Calculated properties

HSE06+D3 predicts that ZrAs2O6F2 (space group P-3m1) (+1.2% [0001] uniaxial strain) has a cell volume per atom of 16 Å^3/atom.
rev-vdW-DF2 gives RbVOCl4 (space group C2) a cell volume per atom of 24 Å^3/atom.